Calculated properties

scalar-relativistic r2SCAN run on pair of neutral H and Ag atoms in vacuum, different orbitals for different spins, lowest state found finished: expectation value of the S² operator with the atoms 0.05 Å apart = 0.00, expectation value of the S² operator with the atoms 0.07 Å apart = 0.00, expectation value of the S² operator with the atoms 0.1 Å apart = 0.00, expectation value of the S² operator with the atoms 0.125 Å apart = 0.00, expectation value of the S² operator with the atoms 0.15 Å apart = 0.00, expectation value of the S² operator with the atoms 0.2 Å apart = 0.00